| compound | space group | case | theory | remark | result |
|---|---|---|---|---|---|
| a-InGaZnO (In:Ga:Zn = 4:1:1) | - | O atom (bonded to 2 Ga and 1 Zn; 2.48 Å from the defect) at an O vacancy with one H 4.2 Å away (charge -1; as H on metal; the missing O was bonded to 1 In and 2 Ga; the metals nearest to the vacant site are Zn at 1.7 Å, In at 1.8 Å, In at 2.3 Å, In at 2.4 Å and Ga at 3.5 Å) | LAK on r²SCAN geometries | such values missed their lab check; a learned potential made the glass; metals trap two of the electrons, and in HSE06 such forms are almost never as stable as charge +1 | quadrupole coupling C_Q of ¹⁷O 5.03 MHz |
| rearranged NH2/NH-functionalized a-Si3N4 surface | - | one impact of a neutral 35 eV Ar atom, impact along the surface normal, aimed at 0.1 Å from the centre of the broadest gap between the top-lying atoms, b = 1.87 Å relative to H 2.1 Å below the top and b = 0.54 Å relative to N 3.1 Å below the top, slab at 0 K, depths from the host's highest atom, sign negative above it | r²SCAN molecular dynamics | the total energy wasn't well conserved; one trajectory, not a mean; a learned potential made the glass | gain in potential energy (at 293.9 fs) 11.08 eV; gain in potential energy (at 349.9 fs) 9.33 eV |
| one V atom adsorbed on bare NiSi(010) (Pnma, b < a and b < c) | - | - | r²SCAN+rVV10 | probably depends on the cell's size; functionals disagree on its spin; the thin slab distorts; the surface is metastable, as it has a lower form | distance to the nearest Si atom (at the easiest hop's saddle) 2.37 Å; height above the clean surface's outermost atom (at the easiest hop's saddle) 1.47 Å; Bader charge (at the easiest hop's saddle) 0.75 e; magnitude of its Hirshfeld spin moment (at the easiest hop's saddle) 3.01 μB |
| gaseous triaz | - | name: the neutral radical of the 1,3-diisopropyltriazenido ligand | binary-encounter-Bethe (BEB) theory on G0W0 levels//ωB97X-D3(BJ) | not checked against measurements | total electron-impact ionization cross section at 70 eV 23.1 Å²; total electron-impact ionization cross section at 100 eV 22.6 Å²; total electron-impact ionization cross section at 200 eV 18.1 Å²; total electron-impact ionization cross section at 500 eV 10.7 Å²; total electron-impact ionization cross section at 1000 eV 6.47 Å² |
| gaseous TiCl4(PH3)⁻ | - | doublet, in loosely held pieces, anion of: tetrachloro(phosphine)titanium | ωB97X-D3(BJ) | - | shortest Ti-Cl distance 2.277 Å; Ti-P distance 4.196 Å |
| the reaction Ta(CH3)3Cl2* → Ta(CH3)3Cl* + Cl* on Si-terminated TaSi2(10-12) precovered with 17.7 Ta per nm² | - | 1.53 nm² cell | RPBE//rev-vdW-DF2 | the surface itself rearranges; it may split as it lands; the layer has a lower arrangement that the search missed; the barrier may be far too high, as the path may not begin at the reactant's lowest pose | activation barrier from the adsorbed reactant 0.79 eV |
| 4H-silicon carbide | P6_3mc | Mg substituting for Si next to O substituting for C, 4H polytype, charge -1, spin 1/2, on the hexagonal site of C and the quasi-cubic site of Si, about Cs symmetry, nucleus: O with 2 Si at 1.75 Å and 1 Mg at 2.05 Å, part of the defect, 2.59 Å from the atom with the most spin | HSE | - | principal ¹⁷O hyperfine value (smallest in size) -49.7 MHz; principal ¹⁷O hyperfine value (middle in size) -49.8 MHz; principal ¹⁷O hyperfine value (largest in size) -58.8 MHz; core-polarization part of the isotropic ¹⁷O hyperfine coupling 1.46 MHz |
| gaseous AlCl2(NCO) | - | name: dichloro(isocyanato)aluminium | binary-encounter-Bethe (BEB) theory on G0W0 levels//ωB97X-D3(BJ) | not checked against measurements | total electron-impact ionization cross section at 100 eV 13.0 Å²; total electron-impact ionization cross section at 200 eV 10.4 Å²; total electron-impact ionization cross section at 500 eV 6.10 Å²; total electron-impact ionization cross section at 1000 eV 3.70 Å² |